{"formula": "nickel disilicide (NiSi2)", "sg": "No. 139", "case": "cobalt-for-nickel substitution, 1-in-8 doping, with -0.75% equibiaxial strain parallel to (001)", "xc": "SevenNet-0 (machine-learned potential)", "substitution energy E_sub [eV]": -0.4}
{"formula": "VPt4SSe9", "sg": "No. 156", "case": "tellurium-for-selenium substitution (site 8 of 9), 1-in-27 replacement", "xc": "rVV10", "remark": "doubtful: the cells may differ in a second way, such as a distortion that only some of them made, so their differences needn't come from the stated change", "substitution energy E_sub [eV]": 0.2}
{"formula": "NbAu4", "sg": "No. 87", "xc": "PET-OMat-S (machine-learned potential)", "formation energy [eV/atom]": -0.1}
{"formula": "Cu2HgSiS3Se (010)", "sg": "No. 8", "case": "15.5 Å thick", "xc": "HSE12s+SOC", "electron affinity χ [eV]": 4.5}
{"formula": "RuRhNi2 (100)", "sg": "No. 119", "case": "3.6 Å thick", "xc": "BLYP", "electronic density of states near the Fermi level (within about 0.2 eV) [states/eV per atom]": 1.803}
{"formula": "SrGa2Al6", "sg": "No. 123", "case": "neutral gallium monovacancy, 36-atom simulation cell, with respect to the elemental phases", "xc": "PET-OMat-S (machine-learned potential)", "ΔE_f [eV]": 0.8}
{"formula": "V2In (110)", "sg": "No. 139", "case": "8.9 Å thick", "xc": "r2SCAN", "electronic density of states near the Fermi level (within about 0.2 eV) [states/eV per atom]": 0.964}
{"formula": "Al5N3O3", "sg": "Pmm2", "case": "P substituting for O (2-fold site), 1 in 12", "xc": "r²SCAN+D3(BJ)", "total magnetization of the cell [μ_B]": 1, "largest local magnetic moment (spin contribution) [μ_B]": 0.427}
{"formula": "Ti3Ni4Ge2Sn2", "sg": "No. 71", "xc": "r2SCAN", "ρ [g/cm3]": 7.531, "mean nearest-neighbour (NN) spacing [Å]": 2.438, "lattice parameter along the a axis [Å]": 3.923, "b-axis length [Å]": 6.506, "lattice constant c [Å]": 13.15, "mean interatomic distance between tin and its 6 nearest neighbouring atoms [Å]": 2.474}
{"formula": "SiSn", "sg": "Fmmm", "case": "(001) surface, 5.5 Å film, hydrogen-capped", "xc": "r²SCAN+SOC", "electron affinity χ [eV]": 3.9}
{"formula": "Hf3Te2", "sg": "No. 139", "case": "magnesium-for-hafnium substitution (13-fold site), 1-in-15 replacement", "xc": "r2SCAN", "electronic density of states near the Fermi level (within about 0.4 eV) [states/eV per atom]": 0.498}
{"formula": "YW4O12", "sg": "No. 139", "case": "neutral hydrogen interstitial, 34-atom simulation cell, with respect to the elemental phases", "xc": "PBEsol", "remark": "doubtful: a missing or small moment may come from starting with too little spin, or none", "ΔE_f [eV]": 3.1}